Computed values

Q: What does r²SCAN+rVV10 give for a surface Ge atom (bonded to 3 Ge, and to W of the adsorbate; 0.4 Å below the adsorbate-free surface's top heavy atom; one of 2 alike) beside the adsorbed product of the step WF5* → WF4* + F* (earlier: WF6 dissociates at its bond to F) on bare Ge(100), with buckled dimers (p(2×2)) (coverage 0.78 per nm²) (remark: the product may have lower forms)?
A: The smallest bond length d(Ge–Ge) is 2.46 Å, the largest bond length d(Ge–Ge) is 2.52 Å and the bond length between surface Ge and adsorbate W is 2.63 Å.